Calculated properties

Within HSE03, BaGe2LaZn2 (P-3m1) (lattice fixed to that of BaLaZn2Si2) is found to have an average DOS within approximately ±0.2 eV of the Fermi level of 0.485 states/eV per atom.
Within PBEsol+DMFT, α-IrV (Cmmm) is found to have a largest long-lived d-shell local moment in the paramagnetic state of 0.286 μB, a largest unscreened (instantaneous) d-shell local moment of 1.841 μB and a quasiparticle mass renormalisation of 1.340.
Ni2PdSn (Cmcm) was studied in LDA, where its average DOS within approximately ±0.2 eV of the Fermi level equals 0.518 states/eV per atom.
Within HSE06, Al3IrLa (I4mm) (lattice fixed to that of LaIrGa3) is found to have a calculated energy gap of 0.00 eV.